Calculated properties

RPBE on r2SCAN+rVV10 geometries predicts that a shorted capacitor of polar (Pca21) HfO2 (001) between Ti-ended TiB2(0001) electrodes (8 cation planes thick, AlB2-type TiB2 strained to fit the film, abrupt single-domain model, polarization counted from cubic fluorite) (remark: the same calculation in HSE06 missed its lab check) has a Φn (P pointing away from the interface) of 1.02 eV, a φBn at the interface where P points from the film into the electrode of 0.64 eV, a hole Schottky barrier height with polarization pointing away from the interface of 3.51 eV and a hole injection barrier at the electrode to which the polarization points of 3.89 eV.

harmonic transition-state theory on RPBE//rev-vdW-DF2 predicts that the surface reaction SiH3CH3* → SiH2CH3* + H* on CoSi (100), Co/Si-terminated, carrying 1.9 EtCp per nm² beforehand (slab area 1.56 × 10⁻¹⁴ cm² per cell) has a log10(k_rev/s⁻¹) at 300 °C, per site at unit coverages of 7.8 and a common logarithm of the reaction probability per surface collision from the gas phase at 300 °C, layer blocking not included of -2.6.

HSE06 on r2SCAN geometries predicts that an In atom (bonded to 7 O; to 6 O without the defect; 2.56 Å from the defect) at interstitial H (charge +1; as a hydroxyl; nearest metals In at 2.5 Å, In at 2.6 Å, Ga at 2.6 Å, In at 3.0 Å and In at 3.3 Å) in amorphous In-Ga oxide (In:Ga = 2:1) (remark: such values missed their lab check, which had only other elements; a learned potential made the glass; the sign means little, as η is near 1) has a ¹¹⁵In quadrupolar coupling constant C_Q of 255 MHz.

r2SCAN on r2SCAN+rVV10 geometries gives an F atom (bonded to C; F-C 1.37 Å; one of 3 alike) of intact adsorbed hexafluoroacetylacetone (enol) on fluorinated monoclinic HfO2(001), with 7.6 bridging F per nm² (coverage 0.95 per nm²) (remark: one of several forms of this termination; the surface is metastable, as it has a lower form; at best metastable, as a reacted form is lower) a ground-state partial charge on F from Bader analysis of -0.67 e, a q_Bader(F) with the core hole (hole charge included) of 0.05 e, a change in adsorbate Bader electron population from the ground state to the core-hole state (overestimates electron transfer) of 0.10 and a full span of initial-state F 1s XPS shifts within the set of like atoms (highest − lowest) of 0.07 eV.

ωB97M-V//ωB97X-D3(BJ) predicts that gaseous GaMe(iPr-amd) (name: (N,N'-diisopropylacetamidinato)(methyl)gallium) (remark: not checked against measurements) has an AIE of 4.96 eV.

ωB97M-V/SMD//B3LYP-D4 with 12 explicit outer waters plus a DLPNO-CCSD(T) correction found without them predicts that [CrO2(OH)2](aq) + C2H5NO2(aq) = [CrO3(C2H5NO2)](aq) + H2O (ligand, in any protonation state: glycinate) (remark: not checked against measurements, and ωB97M-V/SMD's mean absolute error on binding constants is 2.5 log units; a large T1 diagnostic; a species often fell apart among outer waters) has a log Keq at 25 °C of 9.2.

r2SCAN gives a Ga atom (bonded to 4 O; 3.85 Å from the defect) at interstitial H (charge -1; as H on metal; nearest metals Zn at 1.6 Å, Ga at 1.7 Å, Ga at 3.1 Å, Zn at 3.2 Å and Zn at 3.4 Å) in amorphous GaZnO_x (Ga/Zn = 1/5) (remark: such values missed their lab check; a learned potential made the glass; usually not the lowest form at this charge) a ⁷¹Ga C_Q of -12.8 MHz and a quadrupolar asymmetry of 0.49.

RPBE//rev-vdW-DF2 predicts that the reaction Pt(MeCp)* + O* → Pt(cyclo[C(CH2)CHCHCHCH])* + OH* on Pt(111) (remark: this method puts whole depositions too far uphill; an adsorbate's ring lies on the surface, and has nearly left its metal) has a reaction energy relative to isolated adsorbed species, without coadsorbate interactions of 0.73 eV.

ωB97X-D3(BJ) gives the product complex of the gas-phase protolysis Nb(CH3O)5 + HCOOH → Nb(CH3O)4(HCOO) + CH3OH (singlet) a H–O distance (bond formed in the reaction) of 1.01 Å and a H-O Mayer bond order (bond formed by the reaction) of 0.81.

optB88-vdW//rev-vdW-DF2 gives the reaction 7 Al(CH3CH(CH2)CH3)3(g) + ZrI4(g) → ZrAl3(s) + 4 Al(CH3CH(CH2)CH3)2I(g) + 13 CH3C(CH2)CH3(g) + 13/2 H2(g) (remark: this method missed its lab check, putting depositions too far uphill) a reaction energy (electronic) of 8.34 eV, a reaction free energy at 200 °C with each gas at 1 bar of -4.51 eV, a reaction free energy at 300 °C with each gas at 1 bar of -6.80 eV and a reaction free energy at 400 °C with each gas at 1 bar of -9.10 eV.

r2SCAN+rVV10 predicts that Hf0.5Zr0.5O2:Sn (Pca2₁, Sn on 6.25% of cation sites) (Hf15Zr15Sn2O64 SQS supercell, one configuration, matched to the polar phase's (111) plane at 0% biaxial strain, own lowest-energy orientation) has an average Bader charge per Sn atom of 2.60 e, an average Bader charge per Hf atom of 2.73 e, an average Bader charge per Zr atom of 2.69 e and an average Bader charge per O atom of -1.35 e.

PBEsol ΔSCF on HSE06 geometries predicts that an N atom (bonded to 2 Al at 1.89 to 2.15 Å and 2 Ga at 1.94 to 1.96 Å; 3.2 Å from the defect's centre; 0.8 Å into the Al0.25Ga0.75N from the interface at the N face (000-1) of Al0.25Ga0.75N) at an N dangling bond (backed by three Al) (charge 0; spin moment 1 μB; 1.3 Å into the Al0.25Ga0.75N from the interface at the N face (000-1) of Al0.25Ga0.75N) in a stack of Al2O3 on (0001) Al0.25Ga0.75N (remark: atoms' shifts narrowly missed their lab check; one small model of the interface; the glass has partly ordered; the mean of any spin-split line) has a N 1s BE shift vs. the same atom without the defect of -0.04 eV.